Simulation summary

| formula | space group | case | method | remark | average electron effective mass [m₀] |
|---|---|---|---|---|---|
| CdAl2Se2Te2 | C2 | (001) in-plane biaxial strain of +1.5% | PBEsol | - | 0.18 |
| Sr2HfTiO6 | I4/m | - | r2SCAN | doubtful | 0.84 |
| defect chalcopyrite HgAl2S4 | - | - | SCAN | - | 0.28 |
| GaAl2B2N5 | R3m | - | r2SCAN | - | 0.40 |
| SrPbTi2O6 | P4/mmm | (001) in-plane biaxial strain of +1.5% | PBE | doubtful: the result may have an error that comes from the set-up or the analysis | 0.67 |
| lithium hexafluorostannate | P-31m | +1% [11-20] uniaxial strain, lateral dimensions fixed | r2SCAN | - | 0.79 |
| Al3GaP4 | P-43m | (111) in-plane biaxial strain of -1.6% | PBEsol | - | 0.42 |
| GaAlInP3 | P3m1 | - | r2SCAN | - | 0.14 |